clean InN(10-10), reaction SiH4(g) → SiH3* + H* (dissociative adsorption; SiH3 goes to the In atom and H to the N atom) at two top atoms that face each other across a trough (bare In and bare N), 1.61 nm² cell | r²SCAN+rVV10 | Bader charge of the reacting In atom at the transition state 1.48 e | Bader charge of the reacting N atom at the transition state -1.41 e | Bader charge of the reacting Si atom at the transition state 2.08 e | Bader charge of the reacting H atom at the transition state -0.10 e
bare InP(110), reaction AsH3(g) → AsH2* + H* (dissociative adsorption; AsH2 goes to the In atom and H to the P atom) at two top atoms that face each other across a trough (bare In and bare P), in-plane supercell area of 1.47 nm² | r²SCAN+rVV10 (remark: charges from the smooth valence density) | Bader charge of the reacting In atom at the transition state 0.87 e | Bader charge of the reacting P atom at the transition state -0.75 e | Bader charge of the reacting As atom at the transition state 0.29 e | Bader charge of the reacting H atom at the transition state 0.05 e
β-phase Ga2O3(010) surface after hydroxylation, with areal densities of 5.8 nm⁻² for terminal OH and 5.8 nm⁻² for bridging OH, reaction O-InEt2* + H2O → O-InEt(OH)* + C2H6 (co-reactant's ligand exchange; following O-H* + InEt3 → O-InEt2* + C2H6; the grafted In is bonded to one O and two OH of the surface), A = 1.37 nm² per surface cell | r²SCAN+rVV10 (remark: the saddle covers only a later part of the step) | Bader charge of the reacting In atom at the transition state 1.63 e | Bader charge of the reacting C atom at the transition state -0.37 e
clean (110) facet of In0.5Ga0.5As, etch step CH3Cl(g) → CH3 (on 1 As) + Cl (on 1 In) (CH3Cl breaking its C-Cl bond), simulation cell of 1.46 nm² | r²SCAN+rVV10 (remark: the alloy is an ordered stand-in; charges from the smooth valence density) | Bader charge of the reacting In atom at the transition state 0.88 e | Bader charge of the reacting C atom at the transition state 0.01 e | Bader charge of the reacting Cl atom at the transition state -0.48 e